{"compound": "Ru(C6H6)(tmm) adsorbed on Ru(0001) precovered with 12.6 O per nm²", "system": "1.59 nm² cell, tmm: trimethylenemethane", "method": "rev-vdW-DF2", "remark": "this method missed its lab check on clean surfaces; includes a transfer of charge that depends on the cell, and is probably overstated; it binds differently on the clean surface", "coverage-induced change in adsorption energy from the clean surface (positive if weaker) [eV]": 0.75}
{"compound": "C₆H₆ adsorbed on Mo(110) with an O precoverage of 11.4 nm⁻²", "system": "periodic surface cell of 1.75 square nanometres", "method": "r2SCAN+rVV10//rev-vdW-DF2", "remark": "the same calculation in rev-vdW-DF2 missed its lab check on clean surfaces; the layer has a lower arrangement that the search missed; the clean surface's cell may differ in width", "coverage-induced change in adsorption energy from the clean surface (positive if weaker) [eV]": 1.50}